Computed values

rSCAN run on K₃NaOBr₂ [I4mm, #107] finished: average electron effective mass = 0.41 m0